Calculated properties

gas-phase dissociative attachment (e + SnCl$_{2}$(NH$_{3}$) → NH$_{3}$ + SnCl$_{2}$⁻) by ωB97M-V//ωB97X-D3(BJ) (remark: not checked against measurements) → thermochemical threshold energy at 0 K -0.69 eV
dissociative electron attachment to gas-phase PO$_{2}$Cl yielding PO$_{2}$⁻ + Cl by PBE0-D3(BJ)//ωB97X-D3(BJ) (remark: not checked against measurements) → thermochemical threshold energy at 0 K 0.25 eV
gas-phase dissociative attachment (e + MnH(CO)$_{4}$ → CO + MnH(CO)$_{3}$⁻) by r2SCAN-D4//ωB97X-D3(BJ) (remark: not checked against measurements; the double hybrid and the other functionals disagree) → thermochemical threshold energy at 0 K -0.08 eV
gas-phase dissociative ionization e⁻ + GeH2(PMe3) → GeH2⁺ (as loosely held pieces) + PMe3 + 2 e⁻ by r2SCAN-D4//ωB97X-D3(BJ) (remark: not checked against measurements) → thermochemical threshold energy at 0 K 10.58 eV
the gas-phase dissociative electron attachment e⁻ + HfH3 → HfH2⁻ + H by ωB97M-V//ωB97X-D3(BJ) (remark: not checked against measurements) → thermochemical threshold energy at 0 K 2.61 eV
the gas-phase dissociative electron attachment e⁻ + Co(NH2)2 → Co(NH2) + NH2⁻ by PBE0-D3(BJ)//ωB97X-D3(BJ) (remark: not checked against measurements) → thermochemical threshold energy at 0 K 3.00 eV
ScCl$_{2}$⁺ + SiH$_{3}$⁻ channel in the electron-impact ion-pair dissociation of gas-phase Sc(SiH$_{3}$)Cl$_{2}$ by ωB97M-V//ωB97X-D3(BJ) (remark: not checked against measurements) → thermochemical threshold energy at 0 K 8.08 eV
the gas-phase ion-pair formation e⁻ + CHClI2 → CClI2⁺ + H⁻ + e⁻ by CCSD(T)//ωB97X-D3(BJ) (remark: not checked against measurements) → thermochemical threshold energy at 0 K 10.77 eV